formula & space group & case & method & remark & result & experimental value \\
\hline
(201) CaPdSn surface & No. 62 & - & r²SCAN & - & E$_{surf}$ 0.96 J m⁻² & - \\
Al$_2$S$_3$ & No. 186 & ISPIN = 1 & r2SCAN+rVV10 & - & calculated VBM–CBM gap 2.47 eV & Al2S3 (wurtzite): band gap 4.1 eV (298 K) \\
Cr2CuAs2 & Cmcm & - & r2SCAN+rVV10 & - & theoretical density 6.87 g/cc; energy relative to the most stable decomposition products 57 meV/atom; cohesive energy E$_c$ 3.82 eV atom⁻¹; electronic density of states at the Fermi level N(E$_F$) 0.26 per eV per atom & - \\
Zn$_2$TiO$_4$ & No. 95 & - & HSE06 & - & calculated VBM–CBM gap 4.16 eV & Zn2TiO4 (cubic inverse spinel, Fd-3m): optical gap 3.44 eV (direct Tauc plot, phase assigned within multiphase powder, diffuse reflectance Tauc plot) \\
BiP$_2$O$_6$F & No. 11 & - & r2SCAN+rVV10 & - & atomic volume 13.9 Å³/atom & - \\
TaGa$_2$Ge$_2$ & No. 51 & - & the learned potential PET-MAD, at its own relaxed structure and not DFT's & - & volume V after geometry optimisation with a machine-learned force field 18.63 Å³/atom; ML-potential energy of formation for structures optimised with the same potential -0.050 eV atom⁻¹; formation energy with respect to competing phases, with relaxations and energies from the same ML interatomic potential 130 meV/atom & - \\
Au$_2$InSn$_2$Si$_3$ & No. 164 & - & r²SCAN & - & atomic volume 22.5 Å³/atom & - \\
(11-22) HfTi$_2$ surface & No. 191 & - & r²SCAN & - & work function Φ 3.80 eV & - \\
tetragonal zircon BiVO$_4$ & No. 141 & - & the RPA on two polymorphs & - & random-phase approximation (RPA) correction to the energy with respect to the initial structure 0.0 meV/atom; ΔE$_{RPA}$ relative to the initial structure 0.0 meV/atom; additional stabilization from the RPA relative to the starting structure 0.0 meV/atom & - \\
WFe2CoP2 & Pmn21 & - & r²SCAN & - & energy gain of the most stable spin configuration, collinear or otherwise, over ferromagnetic alignment 0.0 meV per magnetic atom & - \\
GeV$_2$Se$_5$ & No. 2 & - & r2SCAN+rVV10 & - & magnetization M 0.50 μ_B/atom & - \\
Ba$_3$Zn$_3$N$_4$ & No. 5 & - & r²SCAN & - & atomic volume 22.2 Å³/atom & - \\
TiCrMnC & No. 123 & - & r²SCAN & - & modulus of rigidity 122 GPa; Young's modulus 280 GPa & - \\
TeSe$_2$ & No. 5 & - & r2SCAN+D4 & - & theoretical density 5.36 g/cc; energy relative to the most stable decomposition products -4 meV/atom & - \\
NiFe$_2$O$_4$ & No. 46 & - & r2SCAN+U & - & maximum on-site magnetic moment 3.99 μ_B; magnetisation μ$_{0M}$ 0.32 T; magnetic energy difference ΔE = E$_{other}$ − E$_{FM}$ (lowest-energy other order) -183 meV per magnetic atom & NiFe2O4 (inverse spinel, Fd-3m): ordered moment 4.73 μB (for Fe, octahedral B site, neutron diffraction); NiFe2O4 (spinel, Fd-3m): saturation magnetisation 0.34 T (saturation) \\
ZnRu$_2$O$_4$ & No. 92 & - & r²SCAN & - & theoretical density 7.17 g/cc; cohesive energy E$_c$ 4.76 eV atom⁻¹; electronic density of states at the Fermi level N(E$_F$) 0.169 per eV per atom & - \\
Mn3Pd & R-3m & (20-25) surface & r²SCAN & - & E$_{surf}$ 1.53 J m⁻² & - \\
Sr$_2$Ga$_4$Al$_2$O$_{11}$ & No. 167 & - & r2SCANh & - & calculated direct band gap 4.84 eV; calculated band gap including spin-orbit coupling 4.78 eV; theoretical density 4.65 g/cc; energy relative to the most stable decomposition products 33 meV/atom & - \\
CuCr$_2$S$_3$Br & No. 166 & - & r2SCAN+rVV10 & - & maximum on-site magnetic moment 2.81 μ_B; magnetisation μ$_{0M}$ 0.55 T; magnetic energy difference ΔE = E$_{other}$ − E$_{FM}$ (lowest-energy other order) 4 meV per magnetic atom & - \\
NiTa$_2$O$_6$ & No. 136 & - & r2SCAN+U & - & compression modulus 210 GPa & - \\
Mg$_6$CoO$_8$ & No. 225 & - & r2SCAN+U & - & theoretical density 3.81 g/cc; energy relative to the most stable decomposition products -1 meV/atom & - \\
Mg$_2$HgO$_3$ & No. 2 & - & r2SCAN+rVV10 & - & calculated VBM–CBM gap 1.25 eV & - \\
Ag$_2$FeGaTe$_4$ & No. 115 & - & r2SCAN+rVV10 & - & calculated VBM–CBM gap 0.25 eV & - \\
Re2Co21B6 & Fm-3m & - & r²SCAN & - & calculated VBM–CBM gap 0.00 eV & - \\
Sr$_2$LaTaO$_6$ & No. 14 & - & r²SCAN & - & magnetization M 0.00 μ_B/atom & - \\
CuAuGa2Al2 & P4mm & (101) surface & r²SCAN & - & E$_{surf}$ 1.09 J m⁻² & - \\
GaAlO$_3$ & No. 33 & - & r²SCAN & - & theoretical density 5.00 g/cc; energy relative to the most stable decomposition products 27 meV/atom; cohesive energy E$_c$ 5.66 eV atom⁻¹ & - \\
V$_3$Ni$_2$N & No. 213 & - & r²SCAN & the magnetic order is undecided & magnetization M 0.00 μ_B/atom & - \\
(110) Cs$_2$AgSb surface & No. 63 & - & r²SCAN & - & E$_{surf}$ 0.26 J m⁻² & - \\
YBi$_2$SbO$_7$ & No. 38 & ISPIN = 1 & r²SCAN & - & atomic volume 14.1 Å³/atom & - \\
CoHfO3 & Pnma & - & r2SCAN+U & - & calculated direct band gap 3.24 eV & - \\
CuBi & No. 148 & - & LDA & - & E$_{form}$ 0.09 eV atom⁻¹ & - \\